DFT results

formula, system, method, remark, Bader charge of Ni (ground state) [e], "Bader charge of Ni (with the core hole, counting its charge) [e]"
"clean NiSi(010) (Pnma setting, b the shortest axis)", "surface Ni atom (bonded to 4 Si, and to N of the adsorbate; 0.2 Å above the adsorbate-free surface's top heavy atom) beside intact adsorbed NF3, surface coverage 0.89 nm⁻²", r²SCAN on r²SCAN+rVV10 geometries, "the thin slab distorts; the surface is metastable, as it has a lower form; at best metastable, as a reacted form is lower", -0.32, 0.04